Simulation summary

[r²SCAN] orthorhombic Fe3Mn2Pd3 (Pmmm) (remark: not the ground state): density of states N(E) averaged over approximately EF ± 0.2 eV = 0.561 states/eV per atom, spin polarisation in the vicinity of the Fermi level = -55.13 %, maximum site-projected spin moment = 3.971 μB
[r²SCAN] Zr3TiCo4Ge4 (Pm), +0.8% uniaxial strain along [100]: cell volume per atom = 15.0 Å^3/atom
[LDA (VWN)] α-tin monoselenide, +3.38% [010]/[001] shear strain: calculated lowest direct band-gap energy E_dir = 0.839 eV [experimental value: unstrained SnSe (Pnma): smallest direct gap 1.3 eV]
[HSE] trigonal Hf2Se10SnV2 (P-3m1): density of states N(E) averaged over approximately EF ± 0.4 eV = 0.193 states/eV per atom, spin polarisation in the vicinity of the Fermi level = 88.70 %, maximum site-projected spin moment = 1.427 μB
[GGA-PBEsol] Co5Ir (P4/mmm), -0.5% biaxial strain in the (001) plane: out-of-plane strain ε⊥ for the (001) orientation = 0.671 %
[GGA-PBEsol] orthorhombic Ge3Ni2Si (Aem2), at a pressure of 3 GPa: density of states N(E) averaged over approximately EF ± 0.4 eV = 0.348 states/eV per atom
[r²SCAN] MgHg4SeTe4 (Imm2): cell volume per atom = 33.6 Å^3/atom
[r²SCAN] monoclinic GeIn2S4Sn (P2/m): theoretical density = 5.140 g cm⁻³, avg. NN distance rNN = 2.771 Å, unit cell dimension a = 6.885 Å, length of lattice vector b = 3.949 Å, c lattice constant = 6.894 Å, β (conventional cell) = 108.8 deg
[GGA-PBEsol] orthorhombic Ag2AlTe4Zn (Aem2): cell volume per atom = 29.4 Å^3/atom
[GGA-PBEsol] hexagonal Al6Ga2Mn (P-62m), P-62m chemical order, 0% hetero-pairs: density of states N(E) averaged over approximately EF ± 0.4 eV = 0.405 states/eV per atom
[DFT-LDA] trigonal Cd7Sn2 (P-31m): density of states N(E) averaged over approximately EF ± 0.2 eV = 0.326 states/eV per atom
[SevenNet-0 (machine-learned potential)] Zn2HfSnO6 (R3): E_form = -2.12 eV/atom